crystal	space group	system	functional	remark	result
an adlayer of NH3 on Co/Si-terminated CoSi2(110)	-	1.21 nm² cell	r2SCAN+rVV10//rev-vdW-DF2	not checked against measurements; at best metastable in rev-vdW-DF2; a forced packing, past saturation; the program warned about an electronic state	mean adsorption energy per adsorbate (negative if bound) (7.4 per nm²) -0.27 eV
β-Si3N4(0001) with 6.0 NH2 and 6.0 NH per nm²	-	reaction N-Hf(NEtMe)3* + NH3 → N-Hf(NH2)(NEtMe)2* + HNEtMe (co-reactant's ligand exchange; following N-H* + Hf(NEtMe)4 → N-Hf(NEtMe)3* + HNEtMe; the grafted Hf is bonded to one NH and one NH2 of the surface), 1.50 nm² cell	RPBE//r2SCAN+rVV10	not checked against measurements	adsorption energy before reaction (negative if bound) -0.41 eV; reaction energy (from the separated reactants to the separated products) -0.67 eV; reaction energy (from the separated reactants to the separated products, at the best site found) -0.57 eV; reaction energy (from the separated reactants to the adsorbed products, before desorption) 0.52 eV; desorption energy of the gaseous product -1.19 eV
monoclinic HfO2	P21/c, monoclinic	P(O) defect, O site with 3 Hf ligands, mean bond length 2.08 Å, net spin moment 0 μB when the charge is +5 and 1 μB when it is +4, metastable geometry at charge +4	r2SCAN	it has rearranged away from the named sites; one charge is never the lowest (negative U); the host also self-traps holes; such barriers missed their lab check, and real ones can be far lower	classical capture barrier from the configuration-coordinate curves (hole capture at charge +4) 0.00 eV; Marcus capture barrier (hole capture at charge +4) 0.02 eV
hydroxylated ZrO2(-111) in the monoclinic phase, with 4.5 bridging OH/nm²	-	reaction Ru(tmm)(CO)3 → Ru(tmm)(CO)2* + CO (Ru(tmm)(CO)3 = tricarbonyl(trimethylenemethane)ruthenium) at a full inhibitor layer of butylphosphonic acid (bound by BuPO3H2 + OH* → PC4H10O3* + H2O; 4.5 per nm²), less one molecule per cell,, in-plane cell area 1.33 nm², pressure of the gas 10 Pa	transition-state theory on HSE06-D3(BJ)//r2SCAN+rVV10	not checked against measurements; a surface atom is drawn up, over an unknown barrier; from a constrained structure, not a true saddle; the final products' energy is unknown; the reference layer relaxed to a lower form; with estimated vibrations	log10 of the net rate per site in s⁻¹, ignoring competing reactions (150 °C) -71.2; log10 of the net rate per site in s⁻¹, ignoring competing reactions (250 °C) -57.8; log10 of the net rate per site in s⁻¹, ignoring competing reactions (350 °C) -48.6
amorphous In-Ga mixed oxide with a molar In-to-Ga ratio of 3:1	-	In atom (neighbours O at 2.06, 2.13, 2.16, 2.20, 2.30 and 2.32 Å; nearest metal Ga at 3.04 Å; 4.37 Å from the defect) at an O vacancy (charge +1; the missing O was bonded to 1 In and 2 Ga; nearest metals Ga at 1.7 Å, In at 2.1 Å, Ga at 2.4 Å, Ga at 2.7 Å and Ga at 3.5 Å)	r2SCAN	a learned potential made the glass; this form is never the stable one in HSE06	net s spin on the atom (in its PAW sphere) 0.003 electrons; net p spin on the atom (in its PAW sphere) 0.000 electrons; net d spin on the atom (in its PAW sphere) 0.000 electrons
initially clean Cu(111) after adsorption of 1.5 I atoms per nm²	-	reaction HI(g) → I(surface) + 1/2 H2(g), 0.66 nm² surface cell	rev-vdW-DF2//r2SCAN+rVV10	r2SCAN+rVV10 missed its lab check	mean reaction energy (from zero up to this coverage) -1.69 eV
the gas-phase abstraction CuCl + CH3 → Cu + CH3Cl	-	-	transition-state theory with Eckart tunneling on ωB97M-V//ωB97X-D3(BJ)	not checked against measurements; the pair may be trapped as a complex	log10 of the rate constant in cm³ molecule⁻¹ s⁻¹ (100 °C, high-pressure limit) -21.1; log10 of the rate constant in cm³ molecule⁻¹ s⁻¹ (200 °C, high-pressure limit) -19.3; log10 of the rate constant in cm³ molecule⁻¹ s⁻¹ (300 °C, high-pressure limit) -18.2; log10 of the rate constant in cm³ molecule⁻¹ s⁻¹ (400 °C, high-pressure limit) -17.3
amorphous In-Ga mixed oxide with a molar In-to-Ga ratio of 1:2	-	O atom (bonded to 2 In and 2 Ga; 3.89 Å from the defect) at interstitial H (charge -1; as H on metal; nearest metals In at 1.8 Å, Ga at 1.9 Å, Ga at 3.2 Å, In at 3.3 Å and Ga at 3.7 Å)	r2SCAN	such values missed their lab check; a learned potential made the glass; usually not the lowest form at this charge	quadrupole coupling C_Q of ¹⁷O -2.72 MHz; field-gradient asymmetry η 0.60
AlCu	C2/m, monoclinic	Ru(Cu) defect, Cu 4i site having Al as its 1NN at 2.49 Å, cell setting with β = 125°	RPBE	not checked against measurements	formation energy relative to that of Ru's most stable site (extreme Cu-rich limit, where a native defect costs no energy) 0.00 eV; formation energy relative to that of Ru's most stable site (extreme Al-rich limit, where a native defect costs no energy) 0.00 eV; formation energy relative to that of Ru's most stable site (chemical potentials midway between their two extremes) 0.00 eV
reaction of HCl with Si(OH)2F–OSiH3 (model compound for SiO2) that cleaves the Si–O linkage in aqueous solution	-	extra explicit H2O: 3, etchant: 1 mol/L, preassociated, pathway: direct, no adduct	ωB97M-V/C-PCM//B3LYP-D4	this method missed its lab check	Gibbs energy of the reactant complex relative to the separated reactants (25 °C) 20.2 kJ/mol; Gibbs energy of the transition state relative to the separated reactants (Si-Cl forms, Si-O breaks and 2 H transfers, 25 °C) 83.1 kJ/mol; Gibbs energy of the product complex relative to the separated reactants (25 °C) 58.6 kJ/mol
gas-phase reaction MoOCl4 + Si(OH)(CH3)(OSiH3)2 → MoO(OSi(CH3)(OSiH3)2)Cl3 + HCl	-	second reactant: a molecular model of a silanol beside a methyl; surface modeled: a low-k organosilicate	PW6B95-D3(BJ)//ωB97X-D3(BJ)	not checked against measurements	activation enthalpy at 298 K (from separated reactants, singlet path) -8.0 kJ/mol
α-quartz O2Si	P3221, trigonal	B(Si) defect, total spin moment of 2 μB in the +1 charge state and 1 μB in the 0 charge state, with a metastable structure in the +1 charge state	DD-r2SCAN	the same atoms are lower as another defect; such values missed their lab check	vertical emission energy if radiative (electron capture at charge +1) 6.91 eV; vertical photoionization energy (electron release from charge 0) 10.52 eV; vertical emission energy if radiative (hole capture at charge 0) 0.06 eV; vertical photoionization energy (hole release from charge +1) 3.67 eV
W(110), with half a layer of O in threefold hollows (2×1)	-	etch step HCl(g) → Cl (on 3 W) + H (on 1 O) (HCl splitting its H-Cl bond, starting over W and O), 1.13 nm² surface cell	r2SCAN+rVV10	-	zero-point correction to the adsorption energy before reaction 0.04 eV; zero-point correction to the reaction energy (from the separated reactants to the product) 0.14 eV
gaseous NiCl2(C2H4)	-	name: dichloro(ethylene)nickel	ωB97M-V//ωB97X-D3(BJ)	-	ground-state spin multiplicity 3
SiMe4 adsorbed on Si(111), with one CH3 on each top Si atom	-	molecular adsorption, coverage 0.87 nm⁻²	r2SCAN+rVV10	-	deformation energy of the surface 0.00 eV; deformation energy of the adsorbate 0.00 eV; interaction energy of the deformed adsorbate and surface -0.28 eV; nonlocal dispersion term of the adsorption energy -0.22 eV
B4Rh8Zn5	Cmmm, orthorhombic	at the r2SCAN equilibrium geometry, lattice constants ordered c < a < b	r2SCAN + Boltzmann transport with a constant mean free path	not checked against measurements	transverse orbital magnetoresistance Δρ/ρ (averaged over three axes, with field times mean free path at 100 T nm) 2.9 %; transverse orbital magnetoresistance Δρ/ρ (averaged over three axes, with field times mean free path at 1000 T nm) 69 %; longitudinal orbital magnetoresistance Δρ/ρ (averaged over three axes, with field times mean free path at 100 T nm) 1.5 %; longitudinal orbital magnetoresistance Δρ/ρ (averaged over three axes, with field times mean free path at 1000 T nm) 26 %
amorphous In-Zn mixed oxide with a molar In-to-Zn ratio of 1:1	-	O atom (neighbours In at 2.01 Å (which has 5 O), In at 2.12 Å (5 O), In at 2.12 Å (6 O)), defect-free, melt-quenched sample 4, broadened by 1 eV, energy scale aligned to the experimental peak of ZnO	LAK with a full core hole on r2SCAN geometries	such values missed their lab check; a learned potential made the glass	onset of the O K-edge absorption (where the cross-section reaches 0.25 Mb) 531.35 eV; centroid of the O K-edge absorption (over 528 to 548 eV) 538.15 eV; peak energy of the O K-edge absorption (1st of 3 peaks) 533.0 eV; peak energy of the O K-edge absorption (2nd of 3 peaks) 537.7 eV; peak energy of the O K-edge absorption (3rd of 3 peaks) 542.2 eV
gaseous TaCl4(NC4H8)	-	name: tetrachloro(pyrrolidino)tantalum	ωB97M-V//ωB97X-D3(BJ)	-	N 2p share of the orbital emptied by vertical ionization 55 %; Cl 3p share of the orbital emptied by vertical ionization 16 %; H 1s share of the orbital emptied by vertical ionization 14 %; Ta 5d share of the orbital emptied by vertical ionization 9 %; C 2p share of the orbital emptied by vertical ionization 6 %; root-mean-square radius of the orbital emptied by vertical ionization 1.9 Å
CsCl-type RhAl Σ17 (223)[1-10] STGB	-	-	RPBE	not checked against measurements	grain boundary energy 1.391 J/m²
Mg substituting for Hf in a stack of monoclinic HfO2(010) sandwiched between Mo(110) electrodes with 5.6 extra O atoms/nm²	-	in m-HfO2, 3.2 Å from the outermost atomic plane of the electrode at interface 1, coordinated by 7 O, 9.4×10¹³ cm⁻²	LAK	one site in one model; only its sign was checked against measurements	shift of the electron barrier (positive if the effective work function rises) 0.44 eV
amorphous In-Ga-Zn-O (In:Ga:Zn = 2:3:1)	-	Zn atom (bonded to 5 O; to 4 O without the defect; 3.55 Å from the defect) at interstitial H (charge +1; as a hydroxyl; nearest metals Ga at 2.4 Å, In at 2.6 Å, In at 2.9 Å, Zn at 3.0 Å and Ga at 3.1 Å)	r2SCAN	such values missed their lab check; a learned potential made the glass; includes a lasting rearrangement of the glass	quadrupole coupling C_Q of ⁶⁷Zn 17.4 MHz; field-gradient asymmetry η 0.77
(100) face of palladium with one magnesium atom incorporated substitutionally in its first atomic layer	-	-	rev-vdW-DF2	this method missed its lab check on pure metals	substitution energy (Mg taken from solid Mg, Pd returned to solid Pd) -2.16 eV; segregation energy (from the like site 3.9 Å deep, negative if this site is favored) -0.02 eV
a free-standing (001) film of 6 cation layers cut from monoclinic (P21/c) Hf0.5Zr0.5O2	-	Hf and Zr in alternate planes, at +3% biaxial strain, bare	PBEsol on r2SCAN+rVV10 geometries	not checked against measurements	surface energy (mean of both faces, relative to the equally strained crystal) 1.61 J/m2; energy relative to the bulk monoclinic (P21/c) phase without strain 553.8 meV per cation; energy of the equally strained crystal that it was cut from relative to the bulk monoclinic (P21/c) phase without strain 81.2 meV per cation; magnitude of the difference between its faces' vacuum levels 0.02 eV
bare θ-TaN(0001), ending in Ta	-	surface Ta atom (bonded to 3 N; level with the surface's top heavy atom; one of 12 alike)	RPBE ΔSCF on r2SCAN+rVV10 geometries	its lab check passed, but had no case like this	core-level Ta 4f7/2 binding-energy shift (relative to the substrate's own line) -0.80 eV
gas-phase reaction HfI4 + Si(OH)(OSiH3)3 → Hf(OH)I3 + SiI(OSiH3)3	-	second reactant: a molecular model of a lone silanol; surface modeled: silica	ωB97M-V//ωB97X-D3(BJ)	not checked against measurements	reaction enthalpy at 298 K 23.4 kJ/mol; Gibbs energy of reaction at 100 °C and 1 bar 18.3 kJ/mol; Gibbs energy of reaction at 200 °C and 1 bar 16.1 kJ/mol; Gibbs energy of reaction at 300 °C and 1 bar 13.7 kJ/mol; Gibbs energy of reaction at 400 °C and 1 bar 11.2 kJ/mol
amorphous In-Ga mixed oxide with a molar In-to-Ga ratio of 1:1	-	O atom (neighbours Ga at 1.83 Å (which has 4 O), Ga at 1.92 Å (4 O), In at 2.12 Å (5 O); 3.94 Å from the defect) at an O vacancy (charge +2; the missing O was bonded to 1 In and 2 Ga; nearest metals Ga at 1.7 Å, Ga at 1.8 Å, In at 2.1 Å, Ga at 3.0 Å and Ga at 3.2 Å), convolved with a 1 eV broadening function, energies calibrated on the observed peak of ZnO	r2SCAN with half a core hole	not checked against measurements; a learned potential made the glass	peak cross-section of the O K-edge absorption (1st of 3 peaks) 1.13 Mb; peak cross-section of the O K-edge absorption (2nd of 3 peaks) 1.17 Mb; peak cross-section of the O K-edge absorption (3rd of 3 peaks) 0.39 Mb
clean (001) surface of silicon with 2×1 periodicity	-	reaction SiH2Cl2(g) → SiHCl2* + H* (dissociative adsorption; SiHCl2 goes to the Ge atom and H to the Si atom) at the two atoms of one dimer (bare Si and bare Ge), 2.36 nm² surface cell	HSE06-D3(BJ)//r2SCAN+rVV10	not checked against measurements	adsorption energy before reaction (negative if bound) -0.66 eV; reaction energy (from the separated reactants to the product) -2.17 eV
near-interface N vacancy in Si3N4/Si(111)	-	within a-Si3N4, 2.2 Å beyond interface 2, first shell of 3 Si	HSE06	one site in one model; a metastable level; this method missed its lab check; includes rebonding	vertical level above valence band of Si (charge 0 to +1) -0.01 eV; relaxation energy after the vertical transition (charge 0 to +1) 0.99 eV; mass-weighted displacement ΔQ between the charge states (+1/0) 4.1 amu^½ Å
reaction Ni(dmap)2(g) + 2 SiH4(g) → NiSi2(s) + CH3N(CH3)CH2C(CH3)O(g) + CH3NCH2(g) + 3/2 C2H2(g) + 11/2 H2(g) + H2O(g)	-	dmap: 1-dimethylamino-2-propoxide	optB88-vdW//rev-vdW-DF2	this method missed its lab check, putting depositions too far uphill	electronic reaction energy 4.36 eV; reaction free energy with each gas at 1 bar (200 °C) -1.47 eV; reaction free energy with each gas at 1 bar (300 °C) -2.51 eV; reaction free energy with each gas at 1 bar (400 °C) -3.57 eV
gaseous CoCl	-	name: cobalt monochloride	B2GP-PLYP-D3(BJ)//ωB97X-D3(BJ)	not checked against measurements; spin-contaminated; an electronic state is unsure	adiabatic ionization energy 8.26 eV; vertical electron affinity 1.57 eV; adiabatic electron affinity 1.70 eV; anion vertical detachment energy 1.91 eV
Zr	P63/mmc, hexagonal	ruthenium diffusion by exchange with a vacancy, occupying the Zr lattice site, associated with a missing Zr atom	RPBE on r2SCAN geometries	the same calculation in r2SCAN missed its lab check on differences between solutes	activation energy of diffusion with equilibrium vacancies 2.62 eV; activation energy of diffusion at a fixed vacancy concentration 0.57 eV
Cu–Br bond in gas-phase CuBr	-	-	ωB97M-V//ωB97X-D3(BJ)	not checked against measurements; includes a large, rough spin-orbit shift	bond dissociation energy at 0 K 3.26 eV